DFT results

low-cristobalite SiO2(101) carrying 4.9 single (Q³) SiOH groups per 100 Å², reaction O-H* + BF3 → O-BF2* + HF (first ligand exchange), lateral cell size 1.63 nm²
functional: r²SCAN+rVV10
H-F distance at the transition state (a bond that the reaction forms): 1.59 Å
B-O distance at the transition state (a bond that the reaction forms): 1.47 Å
O-H distance at the transition state (a bond that the reaction breaks): 1.02 Å
B-F distance at the transition state (a bond that the reaction breaks): 1.51 Å
lower bound on the transition state's imaginary frequency: 212 cm-1

elementary step CH3CHNH* + * → CH3CNH* + H* on Pt(111)
functional: optB88-vdW//rev-vdW-DF2
remark: not checked against measurements
reaction energy (each species adsorbed separately): -0.36 eV

elementary step OCFO* + * → CFO* + O* on Cu(111)
functional: r²SCAN+rVV10//rev-vdW-DF2
remark: not checked against measurements
reaction energy (each species adsorbed separately): 1.20 eV

Sc/Mo co-substituted Pca2₁ HfO2 (Sc on 6.25% of cation sites, Mo on 3.12% of cation sites), zero stress, single Hf29Sc2MoO64 SQS, single domain, axis 1 ∥ long axis, axis 3 ∥ P (fluorite reference)
functional: HSE06
remark: not checked against measurements
elastic constant C11: 325 GPa
elastic constant C22: 400 GPa
elastic constant C33: 398 GPa
elastic constant C23: 122 GPa
elastic constant C13: 85 GPa
elastic constant C12: 118 GPa

the aqueous cleavage of the Si-O bond of SiF3-OAl(OH)3⁻ (a cluster model of a silicate of Al) by HF, 3 further explicit waters, etchant at 1 mol/L, associative path
functional: ωB97M-V/SMD//B3LYP-D4
remark: this method missed its lab check; includes the metal's uptake of water; the metal may hold too few waters; forms with a further bridge, which can be much lower, were left out
Gibbs energy of the reactant complex relative to the separated reactants (25 °C): 4.4 kJ/mol
Gibbs energy of the first transition state relative to the separated reactants (Si-F forms, 25 °C): 20.3 kJ/mol
Gibbs energy of the first intermediate relative to the separated reactants (adduct, 25 °C): -11.0 kJ/mol
Gibbs energy of the second transition state relative to the separated reactants (2 H transfers, 25 °C): 6.6 kJ/mol
Gibbs energy of the second intermediate relative to the separated reactants (adduct, 25 °C): -2.7 kJ/mol
Gibbs energy of the third transition state relative to the separated reactants (Si-O forms, 25 °C): 8.4 kJ/mol

H-covered diamond(111) with one H per top C site, ordered monolayer of the alkene C6H12 (C-H* + R-CH=CH2 → C-CH2CH2R*, R = butyl), 4.56 molecules/nm², 1 per cell
functional: rev-vdW-DF2
remark: this kind of calculation missed its lab check; such tilts were far too large
tilt of the tails from the surface normal: 22 degrees

GaN, Mg substitutional on Ga next to a Mn substitutional on Ga (MgGa–MnGa), charge +1, spin 1, about Cs symmetry, nucleus: Ga with 4 N at 1.93 to 2.05 Å, 3.19 Å from the atom with the most spin
functional: DD-PBE0 on HSE06 geometries
quadrupole coupling eQVzz/h of ⁶⁹Ga: 28.1 MHz
net spin on the atom (in its Voronoi cell): 0.007 electrons

first transition state in the aqueous cleavage of the Si-Si bond of Si(OH)-Si at a corner of a ten-atom cage cut from silicon and capped with H, as on a (111) face (a cluster model of silicon) by water (helped by H3PO4), 3 further explicit waters, etchant at 1 mol/L, associative path; at this point: Si-O forms and H transfer
functional: B3LYP-D4/C-PCM
Si-Si distance (bond to the leaving group): 2.559 Å
magnitude of the imaginary frequency: 415 cm-1
Si-O distance (forming bond): 1.875 Å
angle between the forming bond and the bond to the leaving group: 177 degrees

a-In-Zn-O (cation ratio In:Zn = 1:5), Zn atom (bonded to 4 O; 3.10 Å from the defect) at interstitial H (charge -1; as a hydroxyl; nearest metals Zn at 2.5 Å, Zn at 2.5 Å, Zn at 2.5 Å, Zn at 2.6 Å and Zn at 3.1 Å)
functional: LAK on r²SCAN geometries
remark: such values missed their lab check; a learned potential made the glass; it may ionize in a larger cell; metals trap two of the electrons, and in HSE06 such forms are almost never as stable as charge +1
quadrupole coupling C_Q of ⁶⁷Zn: 15.3 MHz

α-Al2O3 [R-3c], Ga on Al's site next to Y on Al's site, charge +1, spin 1/2, about C1 symmetry, nucleus: Y with 8 O at 2.07 to 3.07 Å, part of the defect, 4.24 Å from the atom with the most spin
functional: HSE06
remark: the isotropic part lacks core polarization
principal ⁸⁹Y hyperfine value (smallest in size): -3.38 MHz
principal ⁸⁹Y hyperfine value (middle in size): -3.41 MHz
principal ⁸⁹Y hyperfine value (largest in size): -9.37 MHz

reaction 5 ZrCp2Cl2(g) + Si2Cl6(g) → ZrSi2(s) + 4 ZrCl4(g) + 25 C2H2(g)
functional: RPBE//rev-vdW-DF2
remark: this method missed its lab check, putting depositions too far uphill
electronic reaction energy: 52.14 eV
reaction free energy with each gas at 1 bar (200 °C): 30.59 eV
reaction free energy with each gas at 1 bar (300 °C): 26.63 eV
reaction free energy with each gas at 1 bar (400 °C): 22.64 eV

amorphous phase of In-Ga-Zn-O with 2:3:1 cation stoichiometry, In atom (bonded to 6 O; to 5 O without the defect; 3.12 Å from the defect) at interstitial H (charge -1; as a hydroxyl; nearest metals Ga at 2.3 Å, Zn at 2.5 Å, In at 2.6 Å, Ga at 3.1 Å and In at 3.1 Å)
functional: LAK on r²SCAN geometries
remark: such values missed their lab check, which had only other elements; a learned potential made the glass; metals trap two of the electrons, and in HSE06 such forms are almost never as stable as charge +1; includes a lasting rearrangement of the glass; the sign means little, as η is near 1
quadrupole coupling C_Q of ¹¹⁵In: 181 MHz